A surface Ta atom (bonded to 5 N, and to Cl of the adsorbate; 0.7 Å below the adsorbate-free surface's top heavy atom; one of 2 alike) beside intact adsorbed MoCl5 on adsorbate-free cubic-phase TaN(100) with structural distortion (areal coverage of 0.65 per square nanometer) was studied in RPBE ΔSCF on r²SCAN+rVV10 geometries (remark: its lab check passed, but had no case like this; the thin slab distorts; the surface is metastable, as it has a lower form; may be in another magnetic state; the slab is probably too thin, so it may be 0.4 eV off; its calibration, in a metal, may not carry over), where its E_B(Ta 4f7/2) (E_F = 0, calibrated to one experimental line) equals 23.90 eV.

A Ta atom (in C8H19N2Ta; bonded to 2 N, and to 3 O of the surface) of the adsorbed product of the step O-H* + O-Ta(NtBu)(NEt2)2* → (O)2Ta(NtBu)(NEt2)* + HNEt2 (earlier: Ta(NtBu)(NEt2)3 binds at O-H and loses NEt2 as HNEt2) on am-InGaZnO4 with a surface OH concentration of 6.9 per nm² (areal coverage of 0.86 per square nanometer) was studied in PBEsol ΔSCF on r²SCAN+rVV10 geometries (remark: its lab check passed, but had no case like this; one small patch, and a learned potential made the glass; the surface is metastable, as it has a lower form; its calibration, in a metal, may not carry over; the product may have lower forms; less sure for a transition metal in a compound), where its Ta 4f7/2 BE (vs. E_vac of the adsorbate-free surface, one-point calibration to experiment) equals 28.36 eV.

A surface Ta atom (bonded to 10 Ta, and to Cl and Si of the adsorbate; 0.1 Å above the adsorbate-free surface's top heavy atom; one of 2 alike) beside reacted SiH2Cl2 (split into SiH (on Ta), H (on Ta) and 2 × Cl (on Ta)) on clean Ta(110) (areal coverage of 0.81 per square nanometer) was studied in RPBE ΔSCF on r²SCAN+rVV10 geometries (remark: its lab check passed, but had no case like this; other products may be lower), where its E_B(Ta 4f7/2) (E_F = 0, calibrated to one experimental line) equals 22.16 eV and its Ta 4f7/2 BE shift from the substrate signal equals 0.59 eV.

A Ta atom (in C12H29N3Ta; bonded to 3 N, and to 2 O of the surface) of the adsorbed product of the step O-H* + Ta(NtBu)(NEt2)3 → O-Ta(NtBu)(NEt2)2* + HNEt2 on am-HfO2 with a surface OH concentration of 6.7 per nm² (areal coverage of 0.84 per square nanometer) was studied in HSE06 ΔSCF on r²SCAN+rVV10 geometries (remark: its lab check passed, but had no case like this; one small patch, and a learned potential made the glass; its calibration, in a metal, may not carry over; the product may have lower forms; less sure for a transition metal in a compound), where its Ta 4f7/2 BE (vs. E_vac of the adsorbate-free surface, one-point calibration to experiment) equals 28.47 eV.

A Ta atom (in C12H29N3Ta; bonded to 3 N, and to 3 O of the surface) of the adsorbed product of the step O-H* + Ta(NtBu)(NEt2)3 → O-Ta(NtBu)(NEt2)2* + HNEt2 on hydroxylated monoclinic ZrO2(001) surface (7.5 bridging OH/nm²) (areal coverage of 0.93 per square nanometer) was studied in HSE06 ΔSCF on r²SCAN+rVV10 geometries (remark: its lab check passed, but had no case like this; its calibration, in a metal, may not carry over; the product may have lower forms; less sure for a transition metal in a compound), where its Ta 4f7/2 BE (vs. E_vac of the adsorbate-free surface, one-point calibration to experiment) equals 29.07 eV.